Formula & Symmetry & Case & Theory & net spin moment [μB/atom] & experiment \\
\hline
SrFe$_{2}$O$_{6}$ & No. 193 & fixed SrRu$_{2}$O$_{6}$ cell & DFT (PBEsol) & 0.67 & - \\
FeCo$_{4}$Pd$_{2}$Pt$_{3}$ & No. 25 & at a pressure of 15 GPa & r2SCAN meta-GGA & 1.28 & - \\
CoPd3 & P4/nmm & - & optB88-vdW & 0.58 & CoPd3 (phase not stated): saturation moment per atom 0.84 μB \\
VZrS$_{2}$Se$_{2}$ & No. 164 & - & HSE06 hybrid DFT & 0.17 & - \\
Ni$_{3}$Cu$_{4}$ & No. 160 & - & r2SCAN meta-GGA & 0.25 & - \\
CsErCdTe$_{3}$ & No. 63 & uniaxial strain ∥ [001]: -0.75% & HSE06 hybrid DFT & 0.50 & - \\
MnFeSi$_{4}$ & No. 123 & - & DFT (PBEsol) & 0.05 & - \\
Cr$_{8}$InGa & No. 83 & - & MS-B86bl & 0.00 & - \\
Ni2Co2PtAl5 & C2/m & on the lattice of Ir2Co2PtAl5 & DFT (PBEsol) & 0.08 & - \\
infinite-layer SrNiO$_{2}$ & - & - & DFT-LDA & 0.12 & - \\
ScMn$_{2}$Al$_{5}$ & No. 139 & - & PBEsol+SOC & 0.00 & - \\
CoNiAl & No. 156 & - & PBEsol+SOC & 0.58 & - \\
Mo$_{2}$Ta$_{2}$S$_{3}$Te$_{5}$ & No. 156 & fixed Mo$_{2}$V$_{2}$S$_{3}$Te$_{5}$ cell & DFT-LDA & 0.00 & - \\
RuCoAl$_{2}$ & No. 123 & fixed FeCoAl$_{2}$ cell & r2SCAN meta-GGA & 0.00 & - \\
Hf3VS8 & R-3m & - & DFT-LDA & 0.08 & - \\
PuRu$_{3}$B$_{2}$ & No. 191 & - & AM05 & 0.67 & - \\